Computed values

* reduced-density amorphous InGaZnO4 (ρ = 5.53 g cm⁻³), Ga atom (bonded to 4 O; 2.60 Å from the defect) at interstitial H (charge -1; as a hydroxyl; nearest metals In at 2.6 Å, Ga at 2.6 Å, Ga at 3.1 Å, In at 3.3 Å and Ga at 3.4 Å): r²SCAN (remark: not checked against measurements; a learned potential made the glass; metals trap two of the electrons, and in HSE06 such forms are almost never as stable as charge +1; without the cell's charged background, about 0.2 eV higher per unit of positive charge; with the core hole its sign may differ) ΔE_B(Ga 1s, initial state) with respect to the pristine-film Ga average 0.68 eV, defect-induced initial-state shift in the Ga 1s binding energy of the same atom 0.23 eV
* monoclinic hafnium(IV) oxide, C substituting for O, three-coordinate oxygen site, defect charge -2: HSE shortest C–Hf interatomic distance 2.00 angstrom, C–Hf stretching force constant for the nearest Hf atom 16.5 eV/Å², 2nd shortest C-Hf interatomic distance around C 2.02 angstrom, bond-stretching force constant between carbon and its 2nd closest hafnium atom 13.8 eV/Å², C–Hf distance (3rd nearest Hf atom) 2.06 angstrom, spring constant for stretching between carbon and the 3rd closest hafnium atom 10.8 eV/Å²
* amorphous In-Ga-Zn oxide (In:Ga:Zn = 1:1:4), Zn atom (bonded to 4 O; 3.91 Å from the defect) at an O vacancy (charge +2; the missing O was bonded to 1 In and 3 Zn; nearest metals Zn at 2.0 Å, Zn at 2.3 Å, In at 2.4 Å, Zn at 2.6 Å and Zn at 3.3 Å): r²SCAN (remark: such values missed their lab check; a learned potential made the glass; the sign means little, as η is near 1) C_Q(⁶⁷Zn) 18.1 MHz, quadrupolar asymmetry parameter η_Q 0.95
* an O vacancy with added Cl near the interface of amorphous Al2O3 on amorphous In3GaZn2O8, 0.4 Å into the amorphous Al2O3 from interface 1: HSE (remark: one site in one model; not checked against measurements) E_b(Cl) at constant q = +1 (vs. free Cl atom, E_b > 0 means bound) 5.01 eV
* gaseous Rh(EtCp)(CO)⁻, doublet, anion of: carbonyl(ethylcyclopentadienyl)rhodium: ωB97X-D3(BJ) Hirshfeld charge q(Rh) 0.03 e, Hirshfeld charge on the EtCp ligand -0.62 e, net Hirshfeld charge on coordinated CO -0.41 e, Hirshfeld spin on Rh 0.76, Hirshfeld spin population on the ethylcyclopentadienyl ligand 0.13, Hirshfeld spin population on the carbonyl ligand 0.11
* bare W(110), reaction MoCl5 → MoCl4* + Cl* at a full inhibitor layer of tris(dimethylamino)(methyl)silane (bound by SiMe(NMe2)3 → SiC5H15N2* + C2H6N*; 1.3 per nm²), less one molecule per cell,, 1.48 nm² cell, gas at 10 Pa: transition-state theory on r2SCAN+rVV10 (remark: not checked against measurements; other bonds change too; with estimated vibrations) common logarithm of the rate coefficient for the reverse process (per second) at 400 °C 6.8
* β-trisilicon tetranitride (P6_3/m), H–vacancy defect pair (H_i–v_N), charge +2, on the N site with 3 Si at 1.73 Å, atom: Si with 3 N at 1.66 Å, 2.4 Å from the defect: r²SCAN net Bader charge on Si in the ground state 2.96 e, change in Si Bader charge relative to the perfect crystal -0.12 e
* strontium-doped ZrO2 in the polar Pca2_1 phase, Sr on 3.12% of cation sites with compensating V_O on 1.56% of O sites, (111) film, -3% biaxial strain, Zr31SrO63 SQS cell, homogeneous polarization switching via Pbcm with O crossing the cation planes: HSE06 on r2SCAN+rVV10 geometries (remark: not checked against measurements) polarization switching barrier 130.8 meV per formula unit
* (Si2Ga)≡N• dangling bond near the Si3N4/polar GaN interfaces, 1.3 Å into the amorphous Si3N4 from interface 1, the Ga face, (0001), of GaN against Si3N4, total charge 0, reaction: N-H + H′2 → N-H′ + HH′: RPBE + transition-state theory with a kT/h prefactor (remark: one path at one site in one model; an end point may not be fully relaxed; more than one step, with one saddle converged; not checked against measurements) log10 of the zero-point-energy-corrected forward reaction frequency in Hz (s⁻¹) at 125 °C -1.0, log10 of the zero-point-energy-corrected forward reaction frequency in Hz (s⁻¹) at 400 °C 4.9
* zinc blende Ge0.5Si0.5, Ba substituting for Si: G₀W₀@r2SCAN + r2SCAN relaxation energies (remark: not converged with the cell's size; not checked against measurements) trap level E_t − E_v (0/1−) 0.87 eV
* ZrO2 (polar orthorhombic, No. 29) doped with In and Ta on 3.12% and 3.12% of the cation sites respectively, zero stress, single Zr30InTaO64 SQS, homogeneous polarization switching via the tetragonal phase: r²SCAN (remark: the same calculation in r2SCAN+rVV10 missed its lab check; real films switch at far lower fields) ideal coercive field from the steepest point of the switching energy profile, forward 9.7 MV/cm, intrinsic switching field from the maximum slope of the energy path, backward 10.8 MV/cm
* hydroxylated (0001) surface of α-Al2O3 at a bridging OH coverage of 15.3 nm⁻², gain peak (mostly the antisymmetric deformation of CH3 bonded to Si; the higher in wavenumber of 2 such) in the infrared difference spectrum (after less before, reacting groups only, field normal to the surface, 20 cm-1 line width) of the step O-H* + SiMe3Cl → O-SiMe3* + HCl, computational cell 1.4 nm² in area: r2SCAN+rVV10 (remark: not checked against measurements; the product may have lower forms) increase in infrared intensity per cell (equivalent single line of the same height) 7.5 km/mol